Relaxed structures from a DFT study of these cases:
- bulk polar (Pca21) Hf0.5Zr0.5O2; ordered alloy, stress-free
- bulk bcc Mo; stress-free
- a shorted capacitor of polar (Pca21) Hf0.5Zr0.5O2 (001) between Mo(110) electrodes; 8 cation planes thick, ordered alloy, bcc Mo strained to fit the film, abrupt single-domain model

They can include metastable forms, forms that only their symmetry keeps from distorting, and reference structures, such as a clean host or a free molecule. Many lattices were held, and may come from another functional. Learned potentials proposed many of the starting structures, and made any amorphous part.

A periodic stack of film and electrode (24 Hf, 55 Mo, 96 O and 24 Zr atoms), relaxed in r2SCAN+rVV10 with its third lattice vector free:
199
Lattice="5.2453 0 0 0.0046 15.1053 0 1.5652 2.5132 31.6679" pbc="T T T"
Zr 2.66 2.485 0.006
Hf 5.195 4.97 0.023
O 0.873 1.542 0.628
O 3.482 5.942 0.658
O 0.87 6.613 0.711
O 3.445 11.012 0.654
O 0.802 11.585 0.76
O 3.531 0.937 0.852
O 1.447 9.024 1.042
O 1.51 3.947 1.062
O 4.112 8.571 1.116
O 4.151 3.553 1.196
O 4.056 13.578 1.208
O 1.415 14.07 1.209
Hf 0.243 2.509 2.437
Hf 0.231 7.629 2.436
Zr 2.835 10.003 2.411
Zr 2.855 4.935 2.451
Hf 0.219 12.653 2.481
Zr 2.857 14.95 2.529
O 1.994 1.579 3.166
O 4.618 5.937 3.16
O 1.983 6.629 3.156
O 4.592 10.968 3.193
O 1.98 11.666 3.196
O 4.632 0.88 3.25
O 3.905 3.561 3.703
O 1.257 3.929 3.656
O 3.901 8.604 3.674
O 1.265 8.992 3.662
O 3.93 13.608 3.761
O 1.279 14.004 3.759
Zr 2.528 2.557 4.985
Hf 5.144 4.901 4.963
Zr 2.525 7.599 4.97
Hf 5.135 9.943 4.971
Zr 2.517 12.624 5.031
Hf 5.148 14.972 5.037
O 3.372 0.842 5.691
O 0.759 1.57 5.709
O 3.387 5.885 5.653
O 0.755 6.602 5.679
O 3.391 10.917 5.698
O 0.753 11.624 5.729
O 4.1 3.538 6.238
O 1.453 3.941 6.219
O 4.099 8.569 6.233
O 1.454 8.969 6.224
O 4.091 13.599 6.284
O 1.451 13.998 6.283
Hf 5.48 2.576 7.513
Zr 2.857 4.915 7.506
Hf 5.481 7.601 7.497
Zr 2.85 9.943 7.519
Hf 5.479 12.641 7.542
Zr 2.858 14.991 7.549
O 4.637 0.862 8.209
O 2 1.613 8.189
O 4.623 5.906 8.203
O 1.999 6.639 8.176
O 1.989 11.65 8.237
O 4.61 10.948 8.254
O 3.924 3.541 8.771
O 1.281 3.955 8.767
O 3.921 8.575 8.777
O 1.277 8.973 8.771
O 3.93 13.608 8.801
O 1.285 14.006 8.803
Zr 2.505 2.572 10.05
Hf 5.127 4.903 10.036
Zr 2.512 7.583 10.042
Hf 5.145 9.93 10.039
Zr 2.532 12.635 10.073
Hf 5.141 14.98 10.057
O 0.724 1.602 10.706
O 3.355 5.864 10.694
O 0.72 6.63 10.708
O 3.35 15.927 10.674
O 3.414 10.927 10.785
O 0.767 11.609 10.803
O 4.068 3.533 11.306
O 1.422 3.96 11.304
O 4.094 8.576 11.317
O 1.448 8.971 11.318
O 4.098 13.597 11.325
O 1.448 14.004 11.314
Hf 5.477 2.593 12.566
Zr 2.851 4.902 12.585
Hf 5.476 7.591 12.565
Zr 2.857 9.926 12.576
Hf 5.502 12.647 12.584
Zr 2.858 15.024 12.571
O 2.027 1.667 13.149
O 4.639 5.873 13.199
O 2.018 6.68 13.164
O 4.683 15.927 13.151
O 2.015 11.654 13.264
O 4.558 11.021 13.502
O 3.934 3.508 13.842
O 1.282 3.978 13.848
O 3.983 13.62 13.835
O 1.335 14.002 13.821
O 3.938 8.581 13.855
O 1.294 8.993 13.874
Hf 5.13 15.02 15.047
Zr 2.453 2.604 15.114
Hf 5.075 4.895 15.104
Zr 2.463 7.513 15.096
Hf 5.142 9.859 15.14
Zr 2.639 12.636 15.069
O 3.291 15.909 15.525
O 5.91 1.648 15.592
O 3.247 5.764 15.584
O 5.886 6.656 15.683
O 1.102 11.439 15.789
O 1.435 13.918 16.245
O 3.872 11.179 16.339
O 3.974 3.486 16.409
O 1.267 4.006 16.42
O 3.961 8.562 16.358
O 4.075 13.701 16.432
O 1.38 8.898 16.496
Hf 5.517 12.534 17.355
Zr 2.771 15.102 17.532
Hf 5.413 2.565 17.598
Hf 5.358 7.611 17.648
Zr 2.803 4.732 17.69
Zr 2.826 9.848 17.666
O 2.078 1.881 17.857
O 4.662 15.848 17.955
O 4.141 6.122 18.063
O 1.499 6.266 18.428
O 1.741 11.412 18.397
O 1.236 13.958 18.663
Mo 2.062 2.211 20.011
Mo 5.993 10.277 20.029
Mo 1.366 7.625 20.139
Mo 3.094 11.766 20.131
Mo 4.787 15.898 20.063
Mo 4.388 3.495 20.189
Mo 1.481 4.868 20.157
Mo 4.058 6.227 20.177
Mo 3.747 8.962 20.152
Mo 5.32 13.106 20.281
Mo 2.479 14.496 20.307
Mo 5.893 2.796 22.287
Mo 3.017 4.177 22.313
Mo 5.444 5.561 22.293
Mo 2.588 6.921 22.296
Mo 5.002 8.298 22.286
Mo 2.125 9.706 22.262
Mo 4.519 11.045 22.273
Mo 1.618 12.394 22.298
Mo 3.986 13.806 22.325
Mo 6.345 15.211 22.301
Mo 3.487 16.568 22.299
Mo 6.408 7.635 24.442
Mo 3.554 9.021 24.437
Mo 2.076 2.131 24.487
Mo 4.453 3.492 24.5
Mo 1.601 4.842 24.497
Mo 4.012 6.228 24.49
Mo 5.923 10.361 24.457
Mo 3.062 11.725 24.468
Mo 5.443 13.105 24.485
Mo 2.553 14.476 24.494
Mo 4.929 15.858 24.485
Mo 2.593 7.042 26.527
Mo 5.385 5.543 26.649
Mo 4.933 8.319 26.638
Mo 6.411 15.125 26.648
Mo 5.84 2.795 26.709
Mo 2.102 9.701 26.676
Mo 4.491 11.048 26.66
Mo 1.614 12.379 26.708
Mo 3.982 13.711 26.676
Mo 3.514 16.509 26.653
Mo 3.03 4.185 26.757
O 2.327 5.77 28.075
Mo 3.505 8.992 28.749
Mo 4.943 15.644 28.704
Mo 2.15 17.129 28.731
Mo 4.161 6.037 28.835
Mo 6.3 7.772 28.809
Mo 5.483 13.098 28.802
Mo 5.897 10.245 28.917
Mo 3.126 11.644 28.949
Mo 2.5 14.4 28.9
Mo 4.511 3.204 29.081
Mo 6.483 4.396 29.122
O 2.828 7.486 30.034
O 5.618 6.313 30.294
O 4.99 11.695 30.31
O 2.267 15.93 30.45
O 4.853 16.778 30.507
Zr 4.122 10.115 31.589
Hf 6.674 12.522 31.593
Zr 4.003 15.185 31.61
Hf 6.649 17.479 31.615
